Simulation summary

## cubic Al [Fm-3m], N at an interstitial site adjacent to a vacancy (N_i–v_Al)
RPBE results
remark: not checked against measurements
ΔEf relative to the most stable N site: 0.99 eV

## amorphous phase of GeSe2, one Ne atom, lowest-energy site in one cell, centered 3.36 Å from the nearest atom of the pristine glass, shortest contact Ne–Se 3.37 Å
r²SCAN+rVV10 results
remark: not checked against measurements; a learned potential made the glass
incorporation energy E_inc (free-gas reference, negative means bound): -0.13 eV
ZPE term in the dissolution energy: 0.01 eV

## a-InGaZnO (In:Ga:Zn = 10:1:1), O atom (bonded to 4 In; 3.87 Å from the defect) at interstitial H (charge -1; as H on metal; nearest metals In at 1.7 Å, In at 2.0 Å, In at 3.1 Å, In at 3.5 Å and Ga at 3.7 Å)
r²SCAN results
remark: such values missed their lab check; a learned potential made the glass; usually not the lowest form at this charge
C_Q(¹⁷O): 3.66 MHz
EFG tensor asymmetry: 0.15

## a shorted capacitor of polar (Pca21) Hf0.5Zr0.5O2 (001) between Ti-ended TiN(111) electrodes, 8 cation planes thick, ordered alloy, rock-salt TiN strained to fit the film, abrupt single-domain model, polarization counted from cubic fluorite, with Ru in place of the metal of the electrode's first plane at its top interface, polarized away from the top interface
PBEsol on r²SCAN+rVV10 geometries results
remark: not checked against measurements; the film became distorted at an interface
out-of-plane internal field E_int in the film (positive if parallel to the polarization): -4.9 MV/cm